Computed values

r2SCAN+U+rVV10 shifted to the HSE06 gap gives Ca3Fe2O5Cl2 (space group I4/mmm) an onset of direct absorption at 1 per μm of 3.86 eV, a computed onset above band gap of 0.18 eV, an onset of direct absorption at 10 per μm of 4.02 eV, a direct absorption at 589 nm of 0.00 per μm and an efficiency of an ideal solar cell 0.5 μm thick by direct absorption of 0.2 %. r2SCAN+U shifted to the HSE06 gap predicts that MnWO3F2 (space group Cmcm) has an onset of direct absorption at 1 per μm of 3.80 eV, a computed onset above band gap of 0.10 eV, an onset of direct absorption at 10 per μm of 4.71 eV, a direct absorption at 589 nm of 0.00 per μm and an efficiency of an ideal solar cell 0.5 μm thick by direct absorption of 0.3 %. r2SCAN shifted to the HSE06 gap gives CaAg2ZrF8 (space group Pmmm) an onset of direct absorption at 1 per μm of 5.20 eV, a computed onset above band gap of 0.67 eV, an onset of direct absorption at 10 per μm of 5.53 eV, a direct absorption at 589 nm of 0.00 per μm and an efficiency of an ideal solar cell 0.5 μm thick by direct absorption of 0.0 %. r2SCAN shifted to the HSE06 gap gives AgSO3F (space group P2_1) an onset of direct absorption at 1 per μm of 5.47 eV, a computed onset above band gap of 1.07 eV, an onset of direct absorption at 10 per μm of 8.07 eV, a direct absorption at 589 nm of 0.00 per μm and an efficiency of an ideal solar cell 0.5 μm thick by direct absorption of 0.0 %. r2SCAN shifted to the HSE06 gap gives SrZn(CO3)2 (space group R-3) an onset of direct absorption at 1 per μm of 6.80 eV, a computed onset above band gap of 0.71 eV, an onset of direct absorption at 10 per μm of 7.45 eV, a direct absorption at 589 nm of 0.00 per μm and an efficiency of an ideal solar cell 0.5 μm thick by direct absorption of 0.0 %. r2SCAN shifted to the HSE06 gap predicts that NdScO3 (space group Pnma) (remark: 4f levels left out) has an onset of direct absorption at 1 per μm of 6.22 eV, a computed onset above band gap of 0.07 eV, an onset of direct absorption at 10 per μm of 6.54 eV, a direct absorption at 589 nm of 0.00 per μm and an efficiency of an ideal solar cell 0.5 μm thick by direct absorption of 0.0 %. r2SCAN shifted to the HSE06 gap predicts that MgGa2S4 (space group C2/c) has an onset of direct absorption at 1 per μm of 3.45 eV, a computed onset above band gap of 0.24 eV, an onset of direct absorption at 10 per μm of 4.19 eV, a direct absorption at 589 nm of 0.00 per μm and an efficiency of an ideal solar cell 0.5 μm thick by direct absorption of 1.7 %. r2SCAN shifted to the HSE06 gap gives LiPbP3O9 (space group P-1) an onset of direct absorption at 1 per μm of 6.37 eV, a computed onset above band gap of 0.26 eV, an onset of direct absorption at 10 per μm of 6.53 eV, a direct absorption at 589 nm of 0.00 per μm and an efficiency of an ideal solar cell 0.5 μm thick by direct absorption of 0.0 %. r2SCAN+rVV10 shifted to the HSE06 gap gives C5H9N2O8Y (space group C222_1) an onset of direct absorption at 1 per μm of 6.45 eV, a computed onset above band gap of 0.08 eV, an onset of direct absorption at 10 per μm of 6.78 eV, a direct absorption at 589 nm of 0.00 per μm and an efficiency of an ideal solar cell 0.5 μm thick by direct absorption of 0.0 %. r2SCAN+rVV10 shifted to the HSE06 gap predicts that Pb2ThCl8 (space group Cm) has an onset of direct absorption at 1 per μm of 4.78 eV, a computed onset above band gap of 0.49 eV, an onset of direct absorption at 10 per μm of 4.97 eV, a direct absorption at 589 nm of 0.00 per μm and an efficiency of an ideal solar cell 0.5 μm thick by direct absorption of 0.0 %. r2SCAN+rVV10 shifted to the HSE06 gap gives BiGaO3 (space group R-3) an onset of direct absorption at 1 per μm of 4.23 eV, a computed onset above band gap of 0.07 eV, an onset of direct absorption at 10 per μm of 4.73 eV, a direct absorption at 589 nm of 0.00 per μm and an efficiency of an ideal solar cell 0.5 μm thick by direct absorption of 0.0 %. r2SCAN+rVV10 shifted to the HSE06 gap predicts that CsK2I3 (space group Immm) has an onset of direct absorption at 1 per μm of 4.94 eV, a computed onset above band gap of 0.04 eV, an onset of direct absorption at 10 per μm of 5.65 eV, a direct absorption at 589 nm of 0.00 per μm and an efficiency of an ideal solar cell 0.5 μm thick by direct absorption of 0.0 %.